First-principles data

DFT (PBEsol) run on Ga₃As₂Sb (space group Cc), (010) surface, film 3.6 angstroms in thickness finished: CBM depth below vacuum = 3.67 eV
DFT-LDA run on yttrium oxyiodide (space group P4/nmm), freestanding sheet, 2 monolayers finished: CBM depth below vacuum = 3.04 eV
DFT (PBE) run on WSiC₂ (space group R3m), (112̄0) surface, film 6.2 angstroms in thickness finished: CBM depth below vacuum = 4.58 eV
DFT (PBEsol) run on Ga2AlNAs2 (space group Imm2), (100) surface, 7.4 Å film (remark: doubtful: the k-points may have missed a band edge, or a crossing of bands) finished: CBM depth below vacuum = 4.71 eV
RPBE run on MgZnSe2 (space group R3m), (11-20) surface, 6.1 Å film finished: CBM depth below vacuum = 3.31 eV
DFT-LDA run on gallium(II) sulfide (space group R3̄m), freestanding sheet, 2 monolayers finished: CBM depth below vacuum = 4.27 eV
DFT-LDA run on InAlP₂ (space group R3m), (112̄0) surface, film 9.9 angstroms in thickness finished: CBM depth below vacuum = 4.65 eV
DFT (PBEsol) run on InGaPAs (space group Pm), (010) surface, 14.2 Å film finished: CBM depth below vacuum = 4.09 eV
PBE0+D3(BJ)-ATM run on CaCdGeP₂ (space group P6₃mc), (112̄0) surface, film 7.9 angstroms in thickness (remark: doubtful: the step to a band edge, which was taken from another method's bands, may not hold here) finished: CBM depth below vacuum = 4.32 eV
HSE06@PBE run on GeSiO₄ (space group P2₁/c), (010) surface, film 4.4 angstroms in thickness finished: CBM depth below vacuum = 5.23 eV
RPBE run on gallium oxide, (100) slab, approximately 12 Å thick, with In on the outermost Ga sites finished: CBM depth below vacuum = 4.22 eV
DFT (PBE) run on GeSiCSn (space group P3m1), (112̄0) surface, film 3.7 angstroms in thickness finished: CBM depth below vacuum = 3.99 eV